Simulation summary

hafnium copper germanide (Hf$_2$CuGe$_4$) (space group Cmcm, #63), Sb as a dilute alloying solute
functional: r²SCAN
heat of solution of Sb: 0.38 eV
heat of solution of Sb at saturation: 0.51 eV
change of volume by one atom of Sb: 8.1 Å³
excess of the heat at saturation over that from the element: 0.13 eV

beta-Nb2C (space group P-31m), dilute Sb solute
functional: r²SCAN
heat of solution of Sb: 3.45 eV
heat of solution of Sb at saturation: 4.26 eV
change of volume by one atom of Sb: 3.0 Å³

yttrium germanide (Y$_2$Ge$_5$) (space group Pmmn, #59), Sb as a dilute alloying solute
functional: r²SCAN
heat of solution of Sb: -0.71 eV
heat of solution of Sb at saturation: 0.02 eV
change of volume by one atom of Sb: 7.4 Å³

Ti5MoN6 (space group C2/m), dilute Sb solute
functional: r²SCAN
heat of solution of Sb: 4.98 eV
heat of solution of Sb at saturation: 4.98 eV
change of volume by one atom of Sb: 8.0 Å³

cobalt aluminum silicide (Co$_6$AlSi) (space group P4/mmm, #123), Sb as a dilute alloying solute
functional: r²SCAN
heat of solution of Sb: 0.76 eV
heat of solution of Sb at saturation: 0.95 eV
change of volume by one atom of Sb: 6.9 Å³

yttrium germanide (Y$_3$Ge$_5$) (space group Fdd2, #43), Sb as a dilute alloying solute
functional: r²SCAN
heat of solution of Sb: 0.17 eV
heat of solution of Sb at saturation: 0.91 eV
change of volume by one atom of Sb: 9.2 Å³

platinum germanide (PtGe$_{64}$) (space group R$\bar{3}$m, #166), Sb as a dilute alloying solute
functional: r²SCAN
heat of solution of Sb: 0.83 eV
heat of solution of Sb at saturation: 1.21 eV
change of volume by one atom of Sb: 16.1 Å³

niobium silicide (NbSi) (space group Cmcm, #63), Sb as a dilute alloying solute
functional: r²SCAN
heat of solution of Sb: 2.22 eV
heat of solution of Sb at saturation: 2.31 eV
change of volume by one atom of Sb: 11.2 Å³

hexagonal TaSi$_2$, Sb as a dilute alloying solute
functional: r²SCAN
heat of solution of Sb: 1.71 eV
heat of solution of Sb at saturation: 1.71 eV
change of volume by one atom of Sb: 9.2 Å³

zirconium molybdenum carbide (Zr$_2$Mo$_2$C$_3$) (space group C2/m, #12), Sb as a dilute alloying solute
functional: PBEsol
heat of solution of Sb: 4.13 eV
heat of solution of Sb at saturation: 4.40 eV
change of volume by one atom of Sb: 5.2 Å³

Zr3N (space group R-3c), dilute Sb solute
functional: r²SCAN
heat of solution of Sb: 0.89 eV
heat of solution of Sb at saturation: 3.19 eV
change of volume by one atom of Sb: 0.3 Å³

hafnium tantalum carbide (HfTaC$_2$) (space group R$\bar{3}$m, #166), Sb as a dilute alloying solute
functional: r²SCAN
heat of solution of Sb: 4.78 eV
heat of solution of Sb at saturation: 4.78 eV
change of volume by one atom of Sb: 4.9 Å³

magnesium nickel silicide (MgNiSi$_2$) (space group P2$_1$/m, #11), Sb as a dilute alloying solute
functional: r²SCAN
heat of solution of Sb: 0.58 eV
heat of solution of Sb at saturation: 1.46 eV
change of volume by one atom of Sb: 10.5 Å³

intermetallic V$_5$Co (space group Cmmm, #65), Sb as a dilute alloying solute
functional: r²SCAN
heat of solution of Sb: -0.22 eV
heat of solution of Sb at saturation: 0.90 eV
change of volume by one atom of Sb: 12.4 Å³

scandium silicide (Sc$_3$Si$_5$) (space group P$\bar{6}$2m, #189), Sb as a dilute alloying solute
functional: r²SCAN
heat of solution of Sb: 1.08 eV
heat of solution of Sb at saturation: 1.58 eV
change of volume by one atom of Sb: 18.5 Å³
excess of the heat at saturation over that from the element: 0.50 eV